Calculated properties

[transition-state theory on rev-vdW-DF2//r2SCAN+rVV10] a-InGaZnO4 with a surface OH coverage of 6.9 per nm², reaction HfCl4 → HfCl3* + Cl* at a full inhibitor layer of (dimethylamino)trimethylsilane (bound by SiMe3(NMe2) + H* → SiC3H9* + C2H7N; 3.4 per nm²), less one molecule per cell,, at a gas pressure of 10 Pa, in a 1.16 nm² simulation cell (remark: not checked against measurements; from a constrained structure, not a true saddle; one patch of a glass that a learned potential made; the product can fall back, so it assumes a further step that takes 1 s; the slab has a lower form; the top may be a constrained point on the way into the layer; with estimated vibrations): log10 of net reaction events per site per second at 150 °C, disregarding competing reactions = 0.5, log10 of net reaction events per site per second at 250 °C, disregarding competing reactions = -0.3, log10 of net reaction events per site per second at 350 °C, disregarding competing reactions = -2.3
[transition-state theory on HSE06-D3(BJ)//r2SCAN+rVV10] amorphous HfO2 with 6.7 OH per nm², reaction Ru(tmm)(CO)3 → Ru(tmm)(CO)2* + CO (Ru(tmm)(CO)3 = tricarbonyl(trimethylenemethane)ruthenium) at a full inhibitor layer of acetic acid (bound by AcOH + OH* → C2H3O2* + H2O; 6.7 per nm²), 1.19 nm² cell, gas at 10 Pa (remark: not checked against measurements; a structure isn't fully relaxed; a surface atom is drawn up, over an unknown barrier; from a constrained structure, not a true saddle; one patch of a glass that a learned potential made; other bonds change too; the final products' energy is unknown; with estimated vibrations): log10 of net reaction events per site per second at 150 °C, disregarding competing reactions = -49.2, log10 of net reaction events per site per second at 250 °C, disregarding competing reactions = -39.9, log10 of net reaction events per site per second at 350 °C, disregarding competing reactions = -33.6
[transition-state theory on optB88-vdW//r2SCAN+rVV10] clean (111) facet of Pt, reaction Ru(tmm)(CO)3 → Ru(tmm)(CO)2* + CO* (Ru(tmm)(CO)3 = tricarbonyl(trimethylenemethane)ruthenium) at a full inhibitor layer of ethanol (bound by EtOH → C2H5O* + ½ H2; 4.2 per nm²), at a gas pressure of 10 Pa, in a 1.67 nm² simulation cell (remark: not checked against measurements; from a constrained structure, not a true saddle; the reference layer relaxed to a lower form; the top may be a constrained point on the way into the layer; with estimated vibrations): log10 of net reaction events per site per second at 150 °C, disregarding competing reactions = -25.9, log10 of net reaction events per site per second at 250 °C, disregarding competing reactions = -21.3, log10 of net reaction events per site per second at 350 °C, disregarding competing reactions = -18.2
[transition-state theory on optB88-vdW//r2SCAN+rVV10] non-crystalline Si3N4 with 4.3 surface NH2 and 4.3 surface NH per square nanometer, reaction N-H* + HfCp(NMe2)3 → N-Hf(C5H5)(NMe2)2* + HNMe2 (HfCp(NMe2)3 = (cyclopentadienyl)tris(dimethylamido)hafnium) at a full inhibitor layer of methanesulfonic acid (bound by MeSO3H + NH2* → CH3SO3* + NH3; 3.4 per nm²), less one molecule per cell,, at a gas pressure of 10 Pa, in a 1.16 nm² simulation cell (remark: not checked against measurements; a spectator ligand has slipped on or left its metal; its edge-sharing tetrahedra may be unusually reactive; no saddle was found; one patch of a glass that a learned potential made; the products lie above the transition state; the slab has a lower form; with estimated vibrations): log10 of net reaction events per site per second at 150 °C, disregarding competing reactions = -14.8, log10 of net reaction events per site per second at 250 °C, disregarding competing reactions = -12.8, log10 of net reaction events per site per second at 350 °C, disregarding competing reactions = -11.4
[transition-state theory on rev-vdW-DF2//r2SCAN+rVV10] model SiOCH: methylated a-SiO2, 2.8 Si-CH3 nm⁻², 1.4 OH nm⁻², reaction O-H* + MoO2Cl2 → O-MoO2Cl* + HCl at a full inhibitor layer of trimethoxy(propyl)silane (bound by Si(nPr)(OMe)3 + H* → SiC5H13O2* + CH4O; 0.7 per nm²), at a gas pressure of 10 Pa, in a 1.45 nm² simulation cell (remark: not checked against measurements; one patch of a glass that a learned potential made; the slab may have a lower form; with estimated vibrations): log10 of net reaction events per site per second at 250 °C, disregarding competing reactions = -8.0, log10 of net reaction events per site per second at 400 °C, disregarding competing reactions = -6.3, log10 of net reaction events per site per second at 550 °C, disregarding competing reactions = -5.1
[transition-state theory on rev-vdW-DF2//r2SCAN+rVV10] Cu2O(100) with 5.6 bridging OH per nm² (a model of copper's native oxide), carrying the product of O-H* + Ru(PhEt)(Et-chd) → O-Ru(PhEt)(Et-chd·H)*, reaction Ru(PhEt)(Et-chd·H)* + H2 → Ru(Et-chd·H)(H2)* + PhEt, 1.43 nm² cell, gas at 10 Pa (remark: not checked against measurements; a lower path may exist; from a constrained structure, not a true saddle; with estimated vibrations): log10 of net reaction events per site per second at 150 °C, disregarding competing reactions = -6.7, log10 of net reaction events per site per second at 250 °C, disregarding competing reactions = -4.7, log10 of net reaction events per site per second at 350 °C, disregarding competing reactions = -3.3, log10 of net reaction events per site per second at 450 °C, disregarding competing reactions = -2.3
[transition-state theory on rev-vdW-DF2//r2SCAN+rVV10] a-Al2O3 with a surface OH coverage of 7.2 per nm², reaction Mo(CO)6 → Mo(CO)5* + CO at a full inhibitor layer of benzenethiol (bound by PhSH + OH* → C6H5S* + H2O; 2.7 per nm²), at a gas pressure of 10 Pa, in a 1.11 nm² simulation cell (remark: not checked against measurements; an unconfirmed saddle; one patch of a glass that a learned potential made; the slab has a lower form; with estimated vibrations): log10 of net reaction events per site per second at 150 °C, disregarding competing reactions = -24.9, log10 of net reaction events per site per second at 250 °C, disregarding competing reactions = -20.2, log10 of net reaction events per site per second at 350 °C, disregarding competing reactions = -17.0
[transition-state theory on rev-vdW-DF2//r2SCAN+rVV10] a-Ta2O5 with a surface OH coverage of 4.7 per nm², reaction HfCp(NMe2)3 → Hf(C5H5)(NMe2)2* + NMe2* (HfCp(NMe2)3 = (cyclopentadienyl)tris(dimethylamido)hafnium), at a gas pressure of 10 Pa, in a 1.27 nm² simulation cell (remark: this method missed its lab check on sticking probabilities; one patch of a glass that a learned potential made; the product can fall back, so it assumes a further step that takes 1 s; the slab has a lower form; with estimated vibrations): log10 of net reaction events per site per second at 150 °C, disregarding competing reactions = 0.5, log10 of net reaction events per site per second at 250 °C, disregarding competing reactions = -2.7, log10 of net reaction events per site per second at 350 °C, disregarding competing reactions = -5.1, log10 of net reaction events per site per second at 450 °C, disregarding competing reactions = -6.9
[transition-state theory on r2SCAN+rVV10] clean (111) facet of Cu, reaction CF3C2H4SH → C3H4F3S* + H* (by C-H scission), at a gas pressure of 10 Pa, in a 0.88 nm² simulation cell (remark: this method missed its lab check on sticking probabilities; assumes that the H is carried off; with estimated vibrations): log10 of net reaction events per site per second at 150 °C, disregarding competing reactions = -4.7, log10 of net reaction events per site per second at 250 °C, disregarding competing reactions = -3.9, log10 of net reaction events per site per second at 350 °C, disregarding competing reactions = -3.3, log10 of net reaction events per site per second at 450 °C, disregarding competing reactions = -2.9
[transition-state theory on rev-vdW-DF2//r2SCAN+rVV10] bare Ru(0001), reaction RuO4 → RuO3* + O* at a full inhibitor layer of trichloro(propyl)silane (bound by Si(nPr)Cl3 → SiC3H7Cl* + 2 Cl*; 1.3 per nm²), 1.57 nm² cell, gas at 10 Pa (remark: not checked against measurements; from a constrained structure, not a true saddle; its electronic state is in doubt; other bonds change too; with estimated vibrations): log10 of net reaction events per site per second at 150 °C, disregarding competing reactions = 4.3, log10 of net reaction events per site per second at 250 °C, disregarding competing reactions = 4.3, log10 of net reaction events per site per second at 350 °C, disregarding competing reactions = 4.2
[transition-state theory on r2SCAN+rVV10] bare TiN(100), reaction Ru(tmm)(CO)3 → Ru(tmm)(CO)2* + CO* (Ru(tmm)(CO)3 = tricarbonyl(trimethylenemethane)ruthenium) at a full inhibitor layer of HCOOH (bound by HCOOH → CHO2* + ½ H2; 5.6 per nm²), less one molecule per cell,, 1.78 nm² cell, gas at 10 Pa (remark: not checked against measurements; from a constrained structure, not a true saddle; its electronic state is in doubt; the product can fall back, so it assumes a further step that takes 1 s; the top may be a constrained point on the way into the layer; with estimated vibrations): log10 of net reaction events per site per second at 150 °C, disregarding competing reactions = -13.3, log10 of net reaction events per site per second at 250 °C, disregarding competing reactions = -13.4, log10 of net reaction events per site per second at 350 °C, disregarding competing reactions = -13.4
[transition-state theory on r2SCAN+rVV10] hydroxylated (0001) surface of wurtzite ZnO with 5.6 bridging OH groups per nm², reaction O-H* + Hf(NMe2)4 → O-Hf(NMe2)3* + HNMe2 (Hf(NMe2)4 = tetrakis(dimethylamido)hafnium), at a gas pressure of 10 Pa, in a 1.08 nm² simulation cell (remark: this method missed its lab check on sticking probabilities; crowded by its periodic images; includes a rearrangement of the surface; the polar slab has an unscreened field): log10 of net reaction events per site per second at 150 °C, disregarding competing reactions = 4.1, log10 of net reaction events per site per second at 250 °C, disregarding competing reactions = 4.1, log10 of net reaction events per site per second at 350 °C, disregarding competing reactions = 4.0, log10 of net reaction events per site per second at 450 °C, disregarding competing reactions = 4.0
[transition-state theory on rev-vdW-DF2//r2SCAN+rVV10] clean (001) surface of C54-TiSi2, reaction Ru(tmm)(CO)3 → Ru(tmm)(CO)2* + CO* (Ru(tmm)(CO)3 = tricarbonyl(trimethylenemethane)ruthenium) at a full inhibitor layer of pyridine (bound by pyridine → C5H4N* + H*; 3.8 per nm²), at a gas pressure of 10 Pa, in a 1.57 nm² simulation cell (remark: not checked against measurements; from a constrained structure, not a true saddle; the slab has a lower form; the top may be a constrained point on the way into the layer; with estimated vibrations): log10 of net reaction events per site per second at 150 °C, disregarding competing reactions = -25.9, log10 of net reaction events per site per second at 250 °C, disregarding competing reactions = -21.4, log10 of net reaction events per site per second at 350 °C, disregarding competing reactions = -18.3
[transition-state theory on r2SCAN+rVV10] clean (110) facet of W, reaction Hf(NMe2)4 → C8H23HfN4* + H* (by C-H scission; Hf(NMe2)4 = tetrakis(dimethylamido)hafnium) at a full inhibitor layer of pyrrole (bound by pyrrole → C4H4N* + ½ H2; 4.7 per nm²), at a gas pressure of 10 Pa, in a 1.48 nm² simulation cell (remark: not checked against measurements; a product has no bond to the surface, and might desorb; an unconfirmed saddle; assumes that the H is carried off; with estimated vibrations): log10 of net reaction events per site per second at 150 °C, disregarding competing reactions = -17.8, log10 of net reaction events per site per second at 250 °C, disregarding competing reactions = -15.7, log10 of net reaction events per site per second at 350 °C, disregarding competing reactions = -14.2
[transition-state theory on ωB97M-V//r2SCAN+rVV10] AlN(0001) surface terminated by NH2 on three quarters of the top Al and by NH3 on the remaining quarter, reaction N-H* + MoOF4 → N-MoOF3* + HF, at a gas pressure of 10 Pa, in a 1.00 nm² simulation cell (remark: r2SCAN+rVV10 missed its lab check on sticking probabilities; an unconfirmed saddle; includes a surface proton's move; other bonds change too; the polar slab has an unscreened field; the saddle may be that of another motion; with estimated vibrations): log10 of net reaction events per site per second at 150 °C, disregarding competing reactions = 0.3, log10 of net reaction events per site per second at 250 °C, disregarding competing reactions = 0.2, log10 of net reaction events per site per second at 350 °C, disregarding competing reactions = 0.2, log10 of net reaction events per site per second at 450 °C, disregarding competing reactions = 0.3
[transition-state theory on r2SCAN+rVV10] (110)-oriented Mo with a (2×1) superstructure of O in threefold hollows (one O per two surface Mo atoms), reaction H2 → H* + H* (with one H going to the surface's O), at a gas pressure of 10 Pa, in a 1.12 nm² simulation cell (remark: this method missed its lab check on barriers; the product can fall back, so it assumes a further step that takes 1 s; with estimated vibrations): log10 of net reaction events per site per second at 150 °C, disregarding competing reactions = -7.3, log10 of net reaction events per site per second at 250 °C, disregarding competing reactions = -7.9, log10 of net reaction events per site per second at 350 °C, disregarding competing reactions = -8.4, log10 of net reaction events per site per second at 450 °C, disregarding competing reactions = -8.7
[transition-state theory on optB88-vdW//r2SCAN+rVV10] amorphous WO3 with 4.1 OH/nm² (model of the native oxide on W), reaction OH* + AcOH → OAc* + H2O (AcOH = acetic acid), at a gas pressure of 10 Pa, in a 1.46 nm² simulation cell (remark: r2SCAN+rVV10 missed its lab check on sticking probabilities; from a constrained structure, not a true saddle; one patch of a glass that a learned potential made; with estimated vibrations): log10 of net reaction events per site per second at 150 °C, disregarding competing reactions = -0.6, log10 of net reaction events per site per second at 250 °C, disregarding competing reactions = -0.1, log10 of net reaction events per site per second at 350 °C, disregarding competing reactions = 0.0, log10 of net reaction events per site per second at 450 °C, disregarding competing reactions = 0.1
[transition-state theory on ωB97M-V//r2SCAN+rVV10] hydroxylated m-ZrO2(-111) surface (4.5 bridging OH/nm²), reaction C6H6N* + H2 → aniline + H* at a full inhibitor layer of aniline (bound by aniline + OH* → C6H6N* + H2O; 2.3 per nm²), at a gas pressure of 10 Pa, in a 1.33 nm² simulation cell (remark: r2SCAN+rVV10 missed its lab check on layers' densities and losses; with estimated vibrations): log10 of net reaction events per site per second at 150 °C, disregarding competing reactions = -14.3, log10 of net reaction events per site per second at 250 °C, disregarding competing reactions = -10.1, log10 of net reaction events per site per second at 350 °C, disregarding competing reactions = -7.3, log10 of net reaction events per site per second at 450 °C, disregarding competing reactions = -5.3
[transition-state theory on HSE06-D3(BJ)//r2SCAN+rVV10] Ge(100)-(2×1):H with one H per dimer atom, reaction Ge-H* + SiH3Cl → Ge-SiH3* + HCl, at a gas pressure of 10 Pa, in a 1.28 nm² simulation cell (remark: r2SCAN+rVV10 missed its lab check on sticking probabilities; with estimated vibrations): log10 of net reaction events per site per second at 150 °C, disregarding competing reactions = -14.3, log10 of net reaction events per site per second at 250 °C, disregarding competing reactions = -11.2, log10 of net reaction events per site per second at 350 °C, disregarding competing reactions = -9.1, log10 of net reaction events per site per second at 450 °C, disregarding competing reactions = -7.5
[transition-state theory on optB88-vdW//r2SCAN+rVV10] Si(110), with one H on each top Si atom, reaction Si-H* + SiH3Cl → Si-SiH3* + HCl, 1.25 nm² cell, gas at 10 Pa (remark: r2SCAN+rVV10 missed its lab check on sticking probabilities; with estimated vibrations): log10 of net reaction events per site per second at 150 °C, disregarding competing reactions = -22.7, log10 of net reaction events per site per second at 250 °C, disregarding competing reactions = -18.2, log10 of net reaction events per site per second at 350 °C, disregarding competing reactions = -15.1, log10 of net reaction events per site per second at 450 °C, disregarding competing reactions = -12.9